Computed values

## Zn2HgTe3 in #5, neutral mercury antisite on the tellurium site (Hg_Te) (4-fold site), 24 atoms/cell
r2SCAN results
average outward relaxation of the first-neighbor shell around the defect: 0.409 Å
maximum host-atom displacement Δr_max: 0.842 Å

## WMo3S6Te2 in Pm, neutral S vacancy (site 6 of 6), 24-atom cell
r2SCAN+rVV10 results
average outward relaxation of the first-neighbor shell around the defect: -0.025 Å
maximum host-atom displacement Δr_max: 0.082 Å

## La2Pd4GaAl3 in C222, neutral Pd vacancy (site 1 of 3), 30-atom cell
r2SCAN results
average outward relaxation of the first-neighbor shell around the defect: -0.255 Å
maximum host-atom displacement Δr_max: 0.271 Å

## Zn2Pd5Mg in #139, neutral magnesium-site vacancy (V_Mg), 32 atoms/cell
r2SCAN results
average outward relaxation of the first-neighbor shell around the defect: -0.021 Å
maximum host-atom displacement Δr_max: 0.058 Å

## Bi2InSr in #123, neutral indium-site vacancy (V_In), 32 atoms/cell
r2SCAN results
average outward relaxation of the first-neighbor shell around the defect: -0.056 Å
maximum host-atom displacement Δr_max: 0.157 Å

## Al6Ba5 in #187, neutral barium-site vacancy (V_Ba) (16-fold site), 33 atoms/cell
r2SCAN results
average outward relaxation of the first-neighbor shell around the defect: -0.007 Å
maximum host-atom displacement Δr_max: 0.371 Å

## NiLaGe in #129, neutral germanium-site vacancy (V_Ge), 24 atoms/cell
r2SCAN results
average outward relaxation of the first-neighbor shell around the defect: 0.544 Å
maximum host-atom displacement Δr_max: 0.550 Å

## Sn3InSe4 in #123, neutral selenium-site vacancy (V_Se) (next to 6 Sn), 32 atoms/cell
r2SCAN results
average outward relaxation of the first-neighbor shell around the defect: -0.093 Å
maximum host-atom displacement Δr_max: 0.131 Å

## lithium hydrogen selenide in #9, neutral hydrogen-site vacancy (V_H), 72 atoms/cell
HSE06 results
average outward relaxation of the first-neighbor shell around the defect: 0.183 Å
maximum host-atom displacement Δr_max: 1.133 Å

## AlGa2P2As in #156, neutral aluminum-site vacancy (V_Al) (next to 1 As and 3 P), 36 atoms/cell
r2SCAN results
average outward relaxation of the first-neighbor shell around the defect: -0.038 Å
maximum host-atom displacement Δr_max: 0.269 Å

## Zr3HfN2 in #164, neutral nitrogen-site vacancy (V_N) (next to 2 Hf and 4 Zr), 36 atoms/cell
r2SCAN results
average outward relaxation of the first-neighbor shell around the defect: 0.059 Å
maximum host-atom displacement Δr_max: 0.084 Å

## Ta4NbMo3 in Pmmm, neutral Nb-on-Ta antisite (next to 6 Mo, 2 Nb and 6 Ta), 32-atom cell
r2SCAN results
average outward relaxation of the first-neighbor shell around the defect: 0.001 Å
maximum host-atom displacement Δr_max: 0.011 Å

## Cu6Pd in #166, neutral palladium antisite on the copper site (Pd_Cu) (site 3 of 3), 28 atoms/cell
r2SCAN results
remark: doubtful: the result may have an error that comes from the set-up or the analysis
average outward relaxation of the first-neighbor shell around the defect: 0.029 Å

## NiV2TiSi2 in #166, neutral nickel-site vacancy (v_Ni), 24 atoms/cell
r2SCAN results
average outward relaxation of the first-neighbor shell around the defect: -0.196 Å
maximum host-atom displacement Δr_max: 0.313 Å

## ScYLa2O6 in #6, neutral oxygen-site vacancy (V_O) (site 6 of 6), 30 atoms/cell
r2SCAN results
average outward relaxation of the first-neighbor shell around the defect: 0.055 Å
maximum host-atom displacement Δr_max: 0.130 Å

## SnTa4C2As in #187, neutral carbon-site vacancy (V_C), 32 atoms/cell
r2SCAN results
average outward relaxation of the first-neighbor shell around the defect: -0.058 Å
maximum host-atom displacement Δr_max: 0.063 Å